DFT results

1. amorphous SiBCN with 8 at.% H (Si28B24N54C8H10 model), reaction B-C + CH3OH → B-OCH3 + H-C of one molecule with one B-C bond, one representative site: d(B–C) = 1.6 Å, attacked B neighbors 2 N + 1 C, leaving C neighbors 4 B, ∠B–C–B = 108°, 118°, 119° from this bond: transition-state theory on r²SCAN+rVV10 (remark: not checked against measurements; the glass is a bond-switching model; no tunnelling or back reaction) base-10 logarithm of the ZPE-inclusive rate prefactor in s⁻¹ at 25 °C 11.8, base-10 logarithm of the ZPE-inclusive rate prefactor in s⁻¹ at 400 °C 10.8, base-10 logarithm of the ZPE-inclusive rate prefactor in s⁻¹ at 900 °C 10.4
2. amorphous GeSe network, reaction Ge-Ge + H2S → Ge-SH + H-Ge of one molecule with one Ge-Ge bond, single reaction site chosen for low ETS, 2.6 Å bond, first shell of attacked Ge: 2 Se and 1 Ge, of leaving Ge: 2 Se and 2 Ge, θ at the leaving atom = 103°, 110° and 127° relative to the bond: transition-state theory on r²SCAN+rVV10 (remark: not checked against measurements; a learned potential made the glass; other bonds change too; no tunnelling or back reaction) base-10 logarithm of the ZPE-inclusive rate prefactor in s⁻¹ at 25 °C 14.0, common logarithm of the rate constant in s⁻¹ at T = 400 °C, given a molecule neighboring the bond 9.3, base-10 logarithm of the ZPE-inclusive rate prefactor in s⁻¹ at 400 °C 13.1, common logarithm of the rate constant in s⁻¹ at T = 900 °C, given a molecule neighboring the bond 10.7, base-10 logarithm of the ZPE-inclusive rate prefactor in s⁻¹ at 900 °C 12.9
3. amorphous GeS2, reaction Ge-S + H2 → Ge-H + H-S of one molecule with one Ge-S bond, at one 2.26 Å bond picked as typical, with the attacked Ge bonded to 4 S, and the leaving S to 2 Ge at an angle of 83° to the bond: transition-state theory on r²SCAN+rVV10 (remark: not checked against measurements; a learned potential made the glass; no tunnelling or back reaction) base-10 logarithm of the ZPE-inclusive rate prefactor in s⁻¹ at 900 °C 10.3
4. amorphous GeSe2 network, reaction Ge-Se + HCl → Ge-Cl + H-Se of one molecule with one Ge-Se bond, single reaction site picked for a low TS: breaking bond 2.44 Å, first shell of attacked Ge 2 Se, first shell of leaving Se 2 Ge, angle at leaving atom 94°: transition-state theory on r²SCAN+rVV10 (remark: not checked against measurements; a learned potential made the glass; the attacked bond doesn't fully break; no tunnelling or back reaction) base-10 logarithm of the ZPE-inclusive rate prefactor in s⁻¹ at 25 °C 13.6, common logarithm of the rate constant in s⁻¹ at T = 400 °C, given a molecule neighboring the bond 9.2, log10(r/s⁻¹) for the per-bond rate r at 400 °C and an equilibrium gas pressure of 1 bar 3.1, base-10 logarithm of the ZPE-inclusive rate prefactor in s⁻¹ at 400 °C 13.0, common logarithm of the rate constant in s⁻¹ at T = 900 °C, given a molecule neighboring the bond 10.7, log10(r/s⁻¹) for the per-bond rate r at 900 °C and an equilibrium gas pressure of 1 bar 4.3